DFT results

Compound; Space group; Case; Functional; Remark; Result
interstitial O in amorphous In-Ga-Zn oxide (In:Ga:Zn = 2:3:1); -; at a site where it rests at charge 0 as a peroxide ion, with O bonded to Ga at 2.06 Å, Ga at 2.24 Å, In at 2.28 Å, and O bonded to In at 2.19 Å, In at 2.45 Å; HISS; "a learned potential made the glass; not checked against measurements, and a related check on crystals missed; one site in one model"; "(0/2-) transition level below the conduction band 1.09 eV; (0/2-) transition level above the valence band 2.54 eV"
rock-salt MgO supercell with 1 of its 16 Mg atoms replaced by Be; -; (111) film at +2% biaxial strain, space group Cm, pseudocubic axes a ≤ b ≤ c, single domain at 0 K and fixed strain; GGA-PBEsol; "the same calculation in r2SCAN+rVV10 missed its lab check; r2SCAN+rVV10 misses the rise in permittivity seen in real (Be,Mg)O films"; "mean static relative permittivity 11.2; zero-frequency dielectric constant for E ⊥ film plane 11.0; static dielectric constant ε_0 in the a direction 11.0; static dielectric constant along b 11.3; total (ionic + electronic) dielectric constant in the c direction 11.3"
perovskite SrTiO₃ with 3 Sr replaced by Ca in a supercell of 8 formula units; -; one special quasirandom structure relaxed to zero stress, space group Pm, pseudocubic a ≤ b ≤ c; GGA-PBEsol; the same calculation in PBEsol on the r2SCAN+rVV10 structure missed its lab check; "high-frequency dielectric constant along a 6.21; ε_∞ along b 6.18; cc component of the high-frequency dielectric tensor ε_∞ 5.99"
Ga-Zn-O in the amorphous phase (Ga:Zn at. ratio 1:1); -; "Zn atom (bonded to 4 O; 3.53 Å from the defect) at an O vacancy (charge 0; the missing O was bonded to 2 Ga and 1 Zn; nearest metals Ga at 1.4 Å, Zn at 1.8 Å, Ga at 2.1 Å, Ga at 3.3 Å and Zn at 3.3 Å)"; HSE06 on r²SCAN geometries; "such values missed their lab check; a learned potential made the glass"; ⁶⁷Zn quadrupole coupling constant (C_Q) -25.3 MHz
H-covered Si(001)-2×1; -; reaction SiCl2(g) + H* → SiHCl2* (insertion in a surface bond) at a surface Ge atom next to Ge, periodic surface cell, 2.36 nm²; transition-state theory on rev-vdW-DF2//r²SCAN+rVV10; not checked against measurements; "log10 k (s⁻¹) for barrier crossing from the adsorbed state, 800 °C 9.8; log10 k (s⁻¹) for barrier crossing from the adsorbed state, 1000 °C 10.3"
A-type lanthanum sesquioxide; -; O-site vacancy, charge -1, spin 1/2, on the O site with 6 La at a mean 2.73 Å, about C3v symmetry, nucleus: La with 7 O at 2.31 to 2.76 Å, 3.86 Å from the atom with the most spin, mean of 3 alike; r²SCAN on HSE06 geometries; "this charge is never the stable one; the defect's images may have set the spin's place"; integrated spin magnetization in the atom's Voronoi volume 0.007 electrons
Ga₂O₃ with an amorphous structure; -; "O atom (bonded to 3 Ga; 2.31 Å from the defect) at an O vacancy holding one H (charge -1; as H on metal; the missing O was bonded to 4 Ga; nearest metals Ga at 1.9 Å, Ga at 2.1 Å, Ga at 2.2 Å, Ga at 2.3 Å and Ga at 3.2 Å)"; r²SCAN; "such values missed their lab check; a learned potential made the glass; metals trap two of the electrons, and in HSE06 such forms are almost never as stable as charge +1"; "¹⁷O quadrupole coupling C_Q (eQV_zz/h) 4.99 MHz; EFG tensor asymmetry 0.37"
Os (osmium); P6₃/mmc; isolated [21̄1̄0] wire in vacuum, 0.63 nm in diameter,, 6 atoms per unit cell; RPBE on rescaled r²SCAN geometries; -; largest local magnetic moment on any atom 0.00 μB
H_O in a-InGaO (In:Ga = 1:1); -; +1 charge state, H–Ga bond length 1.57 Å, shortest H···O distance 2.66 Å; r²SCAN; "a learned potential made the glass; this method's wavenumbers just missed their lab check"; "highest harmonic vibrational frequency of H 1825 cm^-1; Bader charge on H -0.40 e"
atomic P on the stepped Mo(321) surface; -; P areal density 1.8 nm⁻², minimum-energy site; BEEF-vdW on rescaled rev-vdW-DF2 geometries; the same calculation in rev-vdW-DF2 missed its lab check on pure metals; ΔE_P = E(P*) + (3/2) E(H₂, gas) − E(*) − E(PH₃, gas) -2.59 eV
free pair of neutral carbon and selenium atoms; -; lowest-energy electronic solution found; scalar-relativistic r²SCAN; -; "highest occupied molecular orbital energy at a separation of 0.4 Å -2.62 eV; highest occupied molecular orbital energy at a separation of 0.45 Å -2.88 eV; highest occupied molecular orbital energy at a separation of 0.5 Å -2.02 eV; highest occupied molecular orbital energy at a separation of 0.6 Å -2.26 eV; highest occupied molecular orbital energy at a separation of 0.7 Å -2.58 eV; highest occupied molecular orbital energy at a separation of 0.8 Å -3.08 eV"
amorphous InGaZnO4; -; "O atom (bonded to 3 In and 1 Ga; 2.75 Å from the defect) at an O vacancy holding one H (charge -1; as H on metal; the missing O was bonded to 3 In and 1 Ga; nearest metals In at 2.1 Å, In at 2.3 Å, Ga at 2.4 Å, In at 2.6 Å and Ga at 3.7 Å)"; r²SCAN; "such values missed their lab check; a learned potential made the glass; metals trap two of the electrons, and in HSE06 such forms are almost never as stable as charge +1"; "¹⁷O quadrupole coupling C_Q (eQV_zz/h) -2.65 MHz; EFG tensor asymmetry 0.62"
(0001) face of beta-Si₃N₄ bearing 6.0 NH₂ and 6.0 NH species per square nanometre; -; Al atom (bonded to 3 C, and to N of the surface) of intact adsorbed AlEt3, adsorbed at a surface density of 0.67 × 10¹⁴ per cm²; HSE06 ΔSCF on r²SCAN+rVV10 geometries; "its lab check passed, but had no case like this; its calibration, in a metal, may not carry over"; Al 2p3/2 binding energy (referenced to the vacuum level of the adsorbate-free surface, calibrated to one measured line) 75.69 eV
diffusion of hydrogen along the Σ3 (111)[11̄0] symmetrical tilt grain boundary in face-centered cubic rhodium; -; -; RPBE; the same calculation in r2SCAN missed its lab check; "interstitial H migration energy along [11̄0] 0.35 eV; interstitial H migration energy along [112̄] 0.35 eV"
free pair of neutral argon and gold atoms; -; lowest-lying state found, measured from the free-atom dissociation limit; scalar-relativistic ωB97M-V; not checked against measurements; "potential energy of interaction with the atoms 2.2 Å apart 1.131 eV; potential energy of interaction with the atoms 2.4 Å apart 0.547 eV; potential energy of interaction with the atoms 2.6 Å apart 0.259 eV; potential energy of interaction with the atoms 2.8 Å apart 0.111 eV; potential energy of interaction with the atoms 3 Å apart 0.035 eV"
gas-phase dissociative ionization e⁻ + AlCl2(hfac) → AlCl2 + hfac⁺ (rearranged) + 2 e⁻; -; hfac: hexafluoroacetylacetonato; B2GP-PLYP-D3(BJ)//ωB97X-D3(BJ); not checked against measurements; 0 K thermochemical threshold energy 16.03 eV